Sc3GeSe2 (Immm), (105) surface by r²SCAN → E_surf 0.7 J m⁻²
ZrTi3C2 (0001) surface (R-3m) by r²SCAN → E_surf 2.4 J m⁻²
La2Co2O3Te2 (001) surface (I4/mmm) by r²SCAN (remark: may be polar) → E_surf 0.8 J m⁻²
ZrFe6Sn6 (11-20) surface (P6/mmm) by r²SCAN → E_surf 1.2 J m⁻²
ZnHfN2 (10-12) surface (P3m1) by r²SCAN → E_surf 1.5 J m⁻²
Ti2Mn3Si (11-20) surface (P63/mmc) by r²SCAN → E_surf 2.1 J m⁻²
Fe3Pd13 (113) surface (P4/mmm) by r²SCAN → E_surf 1.7 J m⁻²
Li2Sr2Nb3O10 (101) surface (I4/mmm) by r²SCAN → E_surf 1.1 J m⁻²
TlScS2 (P63/mmc), (0001) surface by r²SCAN → E_surf 0.2 J m⁻²
Mn2FeAl3 (102) surface (P4/mmm) by r²SCAN → E_surf 1.7 J m⁻²
Rh2O3(II)-type Al2O3 (201) surface by r²SCAN → E_surf 1.7 J m⁻² [lab value: Al2O3 (phase not stated): mean surface energy = 0.905 J/m² (polycrystal)]
Li2Mo3S4 (011) surface (P1) by r²SCAN+rVV10 → E_surf 0.9 J m⁻²
Ta2WOs (211) surface (Fm-3m) by r²SCAN → E_surf 3.5 J m⁻²
WCoB (112) surface (Pnma), no spin by r²SCAN → E_surf 3.5 J m⁻²
Sr2CaMoO6 (111) surface (P21/c) by r²SCAN → E_surf 1.0 J m⁻²
Na3AlAs2 (010) surface (Ibam) by r²SCAN → E_surf 0.3 J m⁻²
BaSrSiSe4 (10-1) surface (P21/m) by r²SCAN+rVV10 → E_surf 0.4 J m⁻²
chalcopyrite BeSnAs2 (001) surface (I-42d) by r²SCAN → E_surf 0.9 J m⁻²
CaAuP (10-12) surface (P63/mmc) by r²SCAN → E_surf 0.8 J m⁻²
Mg3Ag7Hg2 (101) surface (C2/m) by r²SCAN → E_surf 0.8 J m⁻²
B5H9 (110) surface (I4mm) by r²SCAN → E_surf 0.0 J m⁻²
PbI2Cl2 (C2/c), (110) surface by r²SCAN+rVV10 (remark: perhaps lowered by a distortion) → E_surf 0.1 J m⁻²
Ba2CuMn2F14 (110) surface (C2/c) by r²SCAN+U (remark: may be polar) → E_surf 0.4 J m⁻²
MnPd3Zn12 (113) surface (P4/mmm) by r²SCAN → E_surf 1.1 J m⁻²